[GGA-PBEsol] ordered Cd0.5Zn0.5S0.5Se0.5 (Cm): average distance from the Zn site to its 4 nearest neighbors = 2.431 Å
[r²SCAN] ordered ZnS0.5Te0.5 (Cm): average distance from the Zn site to its 4 nearest neighbors = 2.498 Å
[GGA-PBEsol] ordered Zn0.5Hg0.5Se0.25Te0.75 (Pm): average distance from the Zn site to its 4 nearest neighbors = 2.627 Å
[rev-vdW-DF2] ordered Cd0.5Zn0.5GeO2 (Cm): average distance from the Zn site to its 4 nearest neighbors = 2.172 Å
[GGA-PBEsol] ordered Zn0.5Hg0.5Se0.75Te0.25 (Pm): average distance from the Zn site to its 4 nearest neighbors = 2.530 Å
[GGA-PBE] ordered Cd0.75Zn0.25S0.5Se0.5 (Pm): average distance from the Zn site to its 4 nearest neighbors = 2.454 Å
[rVV10] Zn5Ge3O8 (Cm): average distance from the Zn site to its 4 nearest neighbors = 2.060 Å
[GGA-PBEsol] ordered Zn0.25Hg0.75Te (Cm): average distance from the Zn site to its 4 nearest neighbors = 2.675 Å
[DFT-LDA] Zn4SSe3 (Cm): average distance from the Zn site to its 4 nearest neighbors = 2.379 Å
[r²SCAN] Zn3S2Se (Cm): average distance from the Zn site to its 4 nearest neighbors = 2.375 Å
[DFT-LDA] ordered ZnSe0.75Te0.25 (Cm): average distance from the Zn site to its 4 nearest neighbors = 2.465 Å
[GGA-PBE] ZnSnO2 (Pm): average distance from the Zn site to its 4 nearest neighbors = 2.060 Å